Computed values

According to DFT-HSE06, Sb_Te (next to 3 Ca and 3 Sr) in strontium calcium telluride (SrCa2Te3) (space group #164) (1 in 12) (remark: doubtful: a hybrid seldom loses a moment, so this one has probably kept a false state from its start) has a computed maximum gap around the Fermi energy of 1.826 eV, a computed energy of the lowest unoccupied state relative to the highest occupied state of 0.000 eV, a total magnetic moment per cell of 0.000 μB and a maximum atom-resolved spin moment of 0.000 μB.

According to r2SCAN+D3(BJ)-ATM, NbSe2Br2 (space group #12) has a harmonic mean of the directional hole effective masses of 1.726 m_e.

According to HISS, the (11-20) surface plane of intermetallic RuRh3Co2 (space group #156) (5.3 Å film) has a net magnetic moment μ of 1.78 Bohr magnetons per atom.

At the SG4 level, intermetallic ZrPtIn (space group #216) shows an electronic DOS in a window of about ±0.2 eV centered on the Fermi energy of 1.945 states/eV per atom and a Fermi-surface average of vF of 1.567 10⁵ m/s.

According to DFT-r2SCAN, O substituting for C (next to 2 Hf and 4 Zr) in HfZr6C2N5 (space group Imm2) (1 in 4) has an electronic DOS in a window of about ±0.4 eV centered on the Fermi energy of 0.279 states/eV per atom.

According to DFT-r2SCAN, the (110) surface of PtAg2Cu3 (space group Pmmm) (4.4 Å film) (remark: doubtful) has an electronic DOS in a window of about ±0.2 eV centered on the Fermi energy of 0.310 states/eV per atom.

At the GAM level, the (110) surface plane of Sc4AsSe4 (space group #87) (12.0 Å film) shows a surface energy of 0.63 J/m².

According to DFT (LDA), ordered Cd0.8Hg0.2Se0.2Te0.8 (space group #44) (remark: doubtful: it includes the strain energy of another functional's geometry) has a formation energy from the elements of -0.32 eV per atom.

According to PET-OMAD-S (machine-learned potential), Sn3InGe11C3 (space group P1) (middle pair) (remark: doubtful: the cells may differ in a second way, such as a distortion that only some of them made, so their differences needn't come from the stated change) has a binding energy Eb of the defect pair (negative for attraction) of -0.768 eV.

According to DFT-PBEsol, hexagonal AlPdGd has an electronic DOS in a window of about ±0.2 eV centered on the Fermi energy of 0.715 states/eV per atom, a spin polarisation near the Fermi level of -4.26 % and a maximum atom-resolved spin moment of 7.011 μB.

According to DFT-HSE06, Ti2ZrSiO8 (space group #65) has a lattice parameter a of 6.339 Å, a b lattice parameter of 6.484 Å, a lattice parameter c of 5.957 Å, a density of 4.653 g/cm3, an average nearest-neighbor distance of 1.877 Å and a shortest interatomic contact of 1.766 Å.

At the PET-OMAD-S (machine-learned potential) level, Cu3SbTe2Se2 (space group #5) shows a formation energy from the elements of -0.08 eV per atom.

According to DFT-PBEsol, iron sulfide (Fe2S3) (space group #167) has a density of 5.252 g/cm3, an average nearest-neighbor distance of 2.211 Å, a lattice parameter a of 5.763 Å, a lattice parameter c of 13.71 Å and an average nearest-neighbor distance around S (CN = 4) of 2.222 Å. When Fe2S3 (phase not stated) is measured, the density is 4.3 g/cm³ (given as specific gravity).

At the DFT-r2SCAN level, a (10-10) film of Ba5Ca (about 13 Å thick ({11-20} on the underlying hexagonal axes), with Mg for the outermost Ba) shows a work function φ of 3.08 eV.

According to MACE-MPA-0 (machine-learned potential), the (11-20) surface plane of intermetallic Ti4Co3Pd (space group #166) (8.5 Å film) has a surface energy of 1.64 J/m².

According to DFT-HSE06, neutral Zn_Zr in intermetallic Zr3PtNi2Zn3 (space group #157) (27-atom cell, from the pure elements) (remark: doubtful: it includes the strain energy of another functional's geometry) has an energy of formation of 1.43 eV.

At the DFT-PBEsol level, the (10-10) surface plane of hafnium copper telluride (Hf6CuTe2) (space group #189) (13.0 Å film) shows a computed Eg of 0.00 eV.

At the optB88-vdW level, neutral v_S (site 1 of 5) in hafnium zirconium tantalum sulfide (Hf2Zr2TaS10) (space group #164) (45-atom cell) shows an electronic DOS in a window of about ±0.4 eV centered on the Fermi energy of 0.341 states/eV per atom.

At the DFT (LDA) level, TaVIrCo2 (space group Cmmm) shows an electronic DOS in a window of about ±0.4 eV centered on the Fermi energy of 0.946 states/eV per atom.

According to DFT-r2SCAN, ordered Sn0.5Ge0.25Si0.25O2 (space group #5) has a computed Eg of 3.25 eV.

According to DFT-PBEsol, the (010) surface plane of cobalt titanium rhodium selenide (CoTiRhSe4) (space group #8) (5.2 Å film) has a work function φ of 4.95 eV.

At the DFT-HSE06 level, neutral v_Sc in scandium nickel silicide (Sc2Ni3Si) (space group #194) (36-atom cell, from the pure elements) (remark: doubtful: it includes the strain energy of another functional's geometry) shows an energy of formation of 1.89 eV.

At the AK13 level, LN-type SnZnO3 shows a computed maximum gap around the Fermi energy of 2.312 eV and a computed energy of the lowest unoccupied state relative to the highest occupied state of 2.312 eV. Experimentally, it has a band gap of 3.4 eV.

At the DFT-r2SCAN level, neutral He_i in cadmium aluminum telluride (CdAl2Te4) (space group #111) (28-atom cell, from the pure elements) shows an energy of formation of 0.48 eV.

At the DFT-PBEsol level, Hg_In (site 2 of 3) in indium aluminum phosphide (In5AlP6) (space group #25) (1 in 10) shows a substitution energy of 1.36 eV.

According to MACE-MPA-0 (machine-learned potential), neutral Ge_Te (site 2 of 7) in ScGeSb3Te7 (space group #156) (36-atom cell, from the pure elements) (remark: doubtful: it includes the strain energy of another functional's geometry) has an energy of formation of 0.93 eV.

At the DFT-PBEsol level, intermetallic HfCrRuAl (space group #216) (remark: doubtful: the moment doesn't fit the electron count, so bands are partly filled on this k-mesh) shows a maximum atom-resolved spin moment of 2.807 μB.

According to DFT-r2SCAN, Cr_Hf in hexagonal HfB2 (12.5% Cr) has an electronic DOS in a window of about ±0.4 eV centered on the Fermi energy of 0.200 states/eV per atom.

At the DFT-PBEsol level, ordered PbSnSe0.5S0.5Te (space group #25) (remark: doubtful: the cell and its end members may not have kept one structure) shows a formation energy referenced to the Pmm2 phases of PbSnSeTe and PbSnSTe of 5.834 meV atom⁻¹.

According to DFT (LDA), Mn_Cd in CdSiP2 chalcopyrite (1 in 10) (remark: doubtful: it includes the strain energy of another functional's geometry) has a substitution energy of 0.55 eV.

At the GAM level, intermetallic TaPd12Sn3 (space group #123) shows an electronic DOS in a window of about ±0.4 eV centered on the Fermi energy of 0.314 states/eV per atom.

At the DFT-r2SCAN level, Mg2MnCl6 (space group C2/m) (remark: doubtful) shows a harmonic mean of the directional hole effective masses of 1.554 m_e.